* Sn3PtS6Se2 (space group P3m1), +2.4% uniaxial strain along [11-20]: rVV10 energy relative to the unstrained structure 4.135 meV per atom, uniaxial stress (tension positive) 2.268 GPa
* orthorhombic SrCuO2, (010) in-plane biaxial strain of -3%, no out-of-plane cell relaxation: optPBE-vdW energy relative to the unstrained structure 17.92 meV per atom, mean in-plane stress (negative in compression) -6.674 GPa
* chalcopyrite ZnSnP2 (space group I-42d, no. 122), uniaxial [001] strain of +1.6%: r2SCAN energy relative to the unstrained structure 1.454 meV per atom, uniaxial stress (tension positive) 1.304 GPa
* zinc titanium nitride (ZnTiN2) (space group I-42d, no. 122), [001], [100] shear strain component = +3.38%: PET-OMAD-S (machine-learned potential) energy relative to the unstrained structure 2.968 meV per atom, shear stress component 2.452 GPa